Simulation summary

- Mg2MnTi3O8 (R3m): r²SCAN calculated band gap 0.00 eV
- Ag2HgGeTe3S (Cm): r²SCAN+rVV10 E_f -0.12 eV/atom
- zinc diarsenide (I4₁22, no. 98), temperature: 300: Boltzmann equation in PET-MAD, on a structure that the potential relaxed and DFT didn't wave-like tunneling fraction of κL at 300 K from the Boltzmann transport equation with a machine learning potential 2.84 %, relative weight of the four-phonon channel in the scattering of phonons that carry heat, from MLIP-based Boltzmann transport at 300 K 8.2 %, phonon MFP at 50% of cumulative κL at 300 K from the Boltzmann transport equation with an MLIP 53.4 nm, a-axis lattice thermal conductivity at 300 K (BTE, machine-learned potential) 3.33 W/m·K, lattice thermal conductivity along the b axis at 300 K from the Boltzmann transport equation with a machine-learning potential 3.33 W/m·K, MLIP-based BTE lattice thermal conductivity along c at 300 K 5.58 W/m·K
- Au1 Cd1 Cu1 Si1 Te4 (Pc, no. 7): HSE06+D3 calculated band gap 1.16 eV
- O5 Rb3 Re1 (P1̄, no. 2): r²SCAN E_f -1.93 eV/atom
- phosphorus trifluoride (Pa3̄, no. 205): HSE06+D3 E_f -2.43 eV/atom
- C3 Lu4 (I4̄3d, no. 220): r²SCAN atomic volume 15.7 Å3/atom
- hafnium diselenide (R3̄m, no. 166): rev-vdW-DF2 E_f -1.33 eV/atom
- actinium oxide (P3̄m1, no. 164), temperature: 300: r²SCAN κL along the highest-κ direction at 300 K (r2SCAN, BTE) 3.79 W/m·K, Tr(κL)/3 of the isotopically pure material at 300 K (BTE, r2SCAN functional) 3.65 W/m·K, τ_4ph⁻¹/τ_tot⁻¹ for heat-carrying modes (r2SCAN-BTE, T = 300 K) 15.5 %, κ-weighted median phonon MFP (r2SCAN, BTE, 300 K) 12.9 nm, lattice thermal conductivity along the a axis at 300 K from the Boltzmann transport equation with r2SCAN 3.79 W/m·K, κL along b at 300 K (r2SCAN, phonon BTE) 3.79 W/m·K
- K2Ti4O9 (C2/m): r²SCAN+U density 3.43 g/cm3, energy relative to competing phases 1 meV atom⁻¹
- PbLaInTe3 (Imm2), temperature: 600, bands: hse06, carriers: holes, doping: 19: strained cells' levels (r²SCAN, without spin-orbit coupling) hole deformation potential 2.5 eV
- Hf2 Li1 N4 Zr1 (P4/mmm, no. 123): r²SCAN magnetic moment 0.00 μB/atom